Simulation summary

| compound | system | theory | remark | lowest unoccupied level of the slab (after the step, with any gaseous product gone, relative to vacuum) [eV] |
|---|---|---|---|---|
| (11-20) face of 4H-SiC terminated by hydrogen | reaction NH3(g) + H* → NH2* + H2(g) (exchange with a surface group; the two bonds swap partners) at a surface Si atom, 1.07 nm² cell | HSE06-D3(BJ)//r2SCAN+rVV10 | its k-points omit Γ, so the gap may be too wide | -1.22 |
| α-cristobalite SiO<sub>2</sub>(101) with a single-silanol density of 4.9 nm⁻² | reaction Sn-O-H* + ZrCl4 → Sn-O-ZrCl3* + HCl (next cycle's ligand exchange; following O-H* + SnCl4 → O-SnCl3* + HCl and then O-SnCl3* + H2O → O-SnCl2(OH)* + HCl and then O-SnCl2(OH)* + H2O → O-SnCl(OH)2* + HCl and then O-SnCl(OH)2* + H2O → O-Sn(OH)3* + HCl; the grafted Sn is bonded to one O and one OH of the surface), 1.63 nm² cell | HSE06-D3(BJ)//r2SCAN+rVV10 | the starting surface has a lower form | -3.39 |
| hydroxylated α-Al<sub>2</sub>O<sub>3</sub>(0001) slab carrying 15.3 bridging OH groups per square nanometre | reaction O-GaMe2* + H2O → O-GaMe(OH)* + CH4 (co-reactant's ligand exchange; following O-H* + GaMe3 → O-GaMe2* + CH4; the grafted Ga is bonded to one O and one OH of the surface), 1.37 nm² cell | HSE06-D3(BJ)//r2SCAN+rVV10 | - | -1.07 |
| hydroxylated β-Ga<sub>2</sub>O<sub>3</sub>(010), with 5.8 terminal OH and 5.8 bridging OH per nm² | reaction O-H* + ZnEt2 → O-ZnEt* + C2H6 (first ligand exchange), 1.37 nm² cell | HSE06-D3(BJ)//r2SCAN+rVV10 | - | -3.24 |